Simulation summary

Q: What does HSE06 give for the Mg2AgInS4 (010) surface in Cm, #8 (t_film = 8.1 Å)?
A: The mean nearest-neighbour distance is 2.403 Å, the vertical distance between the film's topmost and bottommost nuclei is 6.761 Å and the shortest nearest-neighbor distance is 2.325 Å.

Task: estimate the r2SCAN result for the (101) surface of Hf4IrAs in P4/mcc (4.2 Å film).
Answer: mean nearest-neighbour distance 2.640 Å, vertical distance between the film's topmost and bottommost nuclei 2.878 Å and shortest nearest-neighbor distance 2.477 Å

Task: estimate the r2SCAN result for the Zr5FePt2 (100) surface in Pbam, #55 (t_film = 3.6 Å).
Answer: mean nearest-neighbour distance 2.536 Å, vertical distance between the film's topmost and bottommost nuclei 2.334 Å and shortest nearest-neighbor distance 2.326 Å

Task: estimate the HSE06+D3 result for an ultrathin sheet of Ge2PtSe2Te2 in C2/m, #12 (layer count 3).
Answer: mean nearest-neighbour distance 2.507 Å, thickness between the outermost atoms 22.92 Å and average layer-to-layer distance 8.354 Å

Q: What does r2SCAN give for the Ba2Pb (001) surface in Pnma, #62 (t_film = 5.3 Å)?
A: The mean nearest-neighbour distance is 3.470 Å, the vertical distance between the film's topmost and bottommost nuclei is 5.005 Å and the shortest nearest-neighbor distance is 3.342 Å.

Task: estimate the r2SCAN result for the TiTaC2 (10-10) surface in P-3m1, #164 (t_film = 6.3 Å).
Answer: mean nearest-neighbour distance 2.034 Å, vertical distance between the film's topmost and bottommost nuclei 5.144 Å and shortest nearest-neighbor distance 1.983 Å

Q: What does HSE06 give for the Sr2ScO3F (100) surface in P4/nmm, #129 (t_film = 10.1 Å)?
A: The mean nearest-neighbour distance is 2.173 Å, the vertical distance between the film's topmost and bottommost nuclei is 8.266 Å and the shortest nearest-neighbor distance is 1.939 Å.

Task: estimate the PBEsol result for the (110) surface of VAu3 in P4/nmm (4.4 Å film).
Answer: mean nearest-neighbour distance 2.576 Å, vertical distance between the film's topmost and bottommost nuclei 2.445 Å and shortest nearest-neighbor distance 2.151 Å

Q: What does r2SCAN give for the BaRu2O8 (110) surface in C2/m, #12 (t_film = 9.4 Å)?
A: The mean nearest-neighbour distance is 1.815 Å, the vertical distance between the film's topmost and bottommost nuclei is 8.563 Å and the shortest nearest-neighbor distance is 1.708 Å.

Q: What does HSE06 give for the monoclinic aluminum niobate (110) surface (t_film = 7.2 Å)?
A: The mean nearest-neighbour distance is 1.798 Å, the vertical distance between the film's topmost and bottommost nuclei is 6.283 Å and the shortest nearest-neighbor distance is 1.772 Å.

Task: estimate the r2SCAN result for the Nb3V (110) surface in Fm-3m, #225 (t_film = 9.1 Å).
Answer: mean nearest-neighbour distance 2.670 Å, vertical distance between the film's topmost and bottommost nuclei 6.754 Å and shortest nearest-neighbor distance 2.608 Å

Q: What does r2SCAN give for the (10-10) surface of Sr2CaAg3 in P-3m1 (9.3 Å film)?
A: The mean nearest-neighbour distance is 3.088 Å, the vertical distance between the film's topmost and bottommost nuclei is 8.588 Å and the shortest nearest-neighbor distance is 2.987 Å.